Computed values

When Ge3Si3Sn2 (space group Cm, monoclinic) is calculated with SG4, the E_mix (ref. Ge5Si3 and Sn5Si3, both Cm) is 13.24 meV per atom.